Computed values

formula & system & functional & remark & core-level Zn 2p3/2 binding-energy shift (relative to the substrate's own line) [eV] \\
\hline
fluorinated wurtzite ZnO(10-10) (F coverage 11.9 nm⁻²) & surface Zn atom (bonded to 2 F and 2 O, and to Cl of the adsorbate; 1.2 Å below the adsorbate-free surface's top heavy atom) beside reacted AlCl3 (split into AlCl2 (on F and O) and Cl (on Zn)), surface concentration Γ = 0.75 nm⁻² & HSE06 ΔSCF on r2SCAN+rVV10 geometries & its lab check passed, but had no case like this; the surface is metastable, as it has a lower form; other products may be lower & 0.45 \\